DFT results

amorphous AlF3, reaction Al* + 3 F* + Zn(C2H5)2(g) → Al vacancy + AlF2(C2H5)(g) + ZnF(C2H5)(g) at a top Al atom (originally bonded to 5 F), 1.39 nm² cell / ωB97M-V//r²SCAN+rVV10 (remark: r2SCAN+rVV10 missed its lab check on which materials etch; one site of one small amorphous model) / ΔE_rxn per atom removed (overall reaction): 4.73 eV
ZnF₂(110) surface with one added formula unit of ZnF₂, reaction Zn* + 2 F* + 2 SiCl4(g) → ZnCl2(g) + 2 SiFCl3(g) at the added Zn atom (originally bonded to 5 F), periodic surface cell, 1.65 nm² in area / r²SCAN+rVV10 (remark: this method missed its lab check on which materials etch) / ΔE_rxn per atom removed (overall reaction): 0.16 eV
GaF3(01-12) with one added GaF3 unit, reaction Ga* + 3 F* + 3 HCl(g) → GaCl3(g) + 3 HF(g) at the added Ga atom (originally bonded to 6 F), 2.01 nm² cell / RPBE//r²SCAN+rVV10 (remark: r2SCAN+rVV10 missed its lab check on which materials etch) / ΔE_rxn per atom removed (overall reaction): -0.14 eV
F-terminated β-Ga₂O₃(010) (11.6 F/nm²), reaction Ga* + 3 F* + 3 Al(CH3)3(g) → Ga vacancy + Ga(CH3)3(g) + 3 AlF(CH3)2(g) at a top Ga atom (originally bonded to 3 F and 2 O), periodic surface cell, 1.37 nm² in area / r²SCAN+rVV10 (remark: this method missed its lab check on which materials etch; the surface is metastable, as it has a lower form) / ΔE_rxn per atom removed (overall reaction): 1.49 eV
surface-chlorinated monoclinic HfO₂(1̄11) (Cl coverage: 9.2 atoms/nm²), reaction Hf* + 4 Cl* + 2 CH3OH(g) → Hf vacancy + HfCl2(OCH3)2(g) + 2 HCl(g) at a top Hf atom (originally bonded to 4 O and 3 Cl), periodic surface cell, 1.31 nm² in area / rev-vdW-DF2//r²SCAN+rVV10 (remark: r2SCAN+rVV10 missed its lab check on which materials etch; includes the strain of a crowded layer; may include a rearrangement of the surface) / ΔE_rxn per atom removed (overall reaction): 0.96 eV
(100) surface of β-ZrF₄, reaction Zr* + 4 F* + 4 Zn(C2H5)2(g) → Zr vacancy + Zr(C2H5)4(g) + 4 ZnF(C2H5)(g) at a top Zr atom (originally bonded to 6 F), periodic surface cell, 1.54 nm² in area / RPBE//r²SCAN+rVV10 (remark: r2SCAN+rVV10 missed its lab check on which materials etch) / ΔE_rxn per atom removed (overall reaction): 5.87 eV
adatom-bearing Mo(110), reaction Mo* + 4 CO(g) → Mo(CO)4(g) at the added Mo atom (originally bonded to 4 Mo), periodic surface cell, 1.75 nm² in area / r²SCAN+rVV10 (remark: not checked against measurements) / ΔE_rxn per atom removed (overall reaction): -2.54 eV
fluorinated α-Al₂O₃(0001) with 15.3 F/nm², reaction Al* + 3 F* + Hacnac(g) → Al vacancy + AlF2(acnac)(g) + HF(g) (acnac = 4-iminopent-2-en-2-olate) at a top Al atom (originally bonded to 3 O and 3 F), periodic surface cell, 1.37 nm² in area / r²SCAN+rVV10 (remark: this method missed its lab check on which materials etch) / ΔE_rxn per atom removed (overall reaction): 3.78 eV
NiCl₂ (bulk) (R-3m), etch reaction NiCl2(s) + NMe3(g) → NiCl2(NMe3)(g) / ωB97M-V//r²SCAN+rVV10 (remark: only r2SCAN+rVV10 has a lab check's verdict) / ΔE_rxn per atom removed (overall reaction): 1.17 eV
adsorbate-free hexagonal La₂O₃(0001) surface, reaction La* + 3 HCl(g) + PEt3(g) → La vacancy holding 3 H + LaCl3(PEt3)(g) at a top La atom (originally bonded to 6 O), periodic surface cell, 1.20 nm² in area / ωB97M-V//r²SCAN+rVV10 (remark: not checked against measurements) / ΔE_rxn per atom removed (overall reaction): -2.26 eV
adatom-bearing Ir(111), reaction Ir* + Hhfac(g) → Ir(hfac)(g) + 0.5 H2(g) at the added Ir atom (originally bonded to 3 Ir), periodic surface cell, 1.59 nm² in area / rev-vdW-DF2//r²SCAN+rVV10 (remark: not checked against measurements; its electronic state is in doubt) / ΔE_rxn per atom removed (overall reaction): 3.39 eV
bulk Co (P63/mmc), etch reaction Co(s) + H(Me2amd)(g) → Co(Me2amd)(g) + 0.5 H2(g) (Me2amd = N,N'-dimethylacetamidinate) / RPBE//r²SCAN+rVV10 (remark: only r2SCAN+rVV10 has a lab check's verdict) / ΔE_rxn per atom removed (overall reaction): 3.42 eV
YF₃ (bulk) (Pnma), etch reaction YF3(s) + 3 CH4(g) → Y(CH3)3(g) + 3 HF(g) / rev-vdW-DF2//r²SCAN+rVV10 (remark: only r2SCAN+rVV10 has a lab check's verdict) / ΔE_rxn per atom removed (overall reaction): 12.24 eV
fluorinated rutile SnO₂ (110) facet with 9.3 × 10¹⁴ F atoms/cm², reaction Sn* + 4 F* + SiCl4(g) → Sn vacancy + SnF3Cl(g) + SiFCl3(g) at a top Sn atom (originally bonded to 5 O and 1 F), periodic surface cell, 1.29 nm² in area / ωB97M-V//r²SCAN+rVV10 (remark: r2SCAN+rVV10 missed its lab check on which materials etch; sensitive to the slab's thickness) / ΔE_rxn per atom removed (overall reaction): 5.02 eV
LaF₃ (bulk) (P-3c1), etch reaction LaF3(s) + 2 C2H6(g) → LaF(C2H5)2(g) + 2 HF(g) / ωB97M-V//r²SCAN+rVV10 (remark: only r2SCAN+rVV10 has a lab check's verdict) / ΔE_rxn per atom removed (overall reaction): 10.31 eV
ScF₃ (bulk) (Pm-3m), etch reaction ScF3(s) + TMEDA(g) → ScF3(TMEDA)(g) (TMEDA = tetramethylethylenediamine) / ωB97M-V//r²SCAN+rVV10 (remark: only r2SCAN+rVV10 has a lab check's verdict) / ΔE_rxn per atom removed (overall reaction): 1.41 eV